Computed values

compound	system	theory	remark	static dielectric constant perpendicular to c at fixed strain	clamped static relative permittivity along the c axis
wurtzite ZnO with Na on 16.7% of the cation sites and B on 16.7% of the cation sites	stress-free, one quasi-random Zn32Na8B8O48 cell	HSE06	not checked against measurements	9.84	9.71
wurtzite GaN with 16.7% Be and 16.7% Hf on the cation sublattice	zero stress, one Ga32Be8Hf8N48 special quasirandom structure (SQS)	LDA	not checked against measurements	11.15	15.04
wurtzite polymorph of Zn0.67Mg0.33O with Se substituting for 4.17 of every 100 anions	zero stress, one Zn32Mg16O46Se2 special quasirandom structure (SQS)	r2SCAN+rVV10	not checked against measurements	7.59	8.77
AlN (wurtzite, overall cation-site occupancy: Mg 25%, Hf 25%, dopants in full columns along c)	no external stress, supercell composition Al24Mg12Hf12N48	r2SCAN	-	9.03	16.38
wurtzite GaN with 16.7% Sr and 16.7% Sn on the cation sublattice	zero stress, one Ga32Sr8Sn8N48 special quasirandom structure (SQS)	r2SCAN+rVV10	not checked against measurements; the gap is narrow, which makes responses unsure	11.94	15.11
Li-substituted wurtzite ZnO, 4.17% on cation sites, with 2.08% of O sites vacant to compensate	zero stress, one Zn46Li2O47 special quasirandom structure (SQS)	r2SCAN	not checked against measurements	8.61	9.53
Cr-doped wurtzite GaN with Cr on 25% of cation sites	zero stress, one Ga36Cr12N48 special quasirandom structure (SQS)	HSE06	not checked against measurements; an electronic state is unsure	16.88	12.13